Calculations on a free-standing (001) film of 6 cation layers cut from polar orthorhombic (Pca21) Hf0.5Zr0.5O2 (polar axis c, Hf and Zr in alternate planes, with 3 H2O taken up on each face per 26 Å² cell, faces named by its polarization as cut) with one-shot HSE06 on r2SCAN+rVV10 orbitals and geometries (remark: not checked against measurements; the film left that phase as it relaxed, and what it became depends on the search) yield an excess energy per surface area (mean of both faces, relative to the crystal and free H2O at 0 K) of -0.420 J/m² and an energy relative to the bulk monoclinic (P21/c) phase and free H2O at 0 K of -48.8 meV per cation.